DFT results

PBE predicts that Al6P5N [No. 157] has a hole mass (harmonic mean over directions) of 0.431 m_e.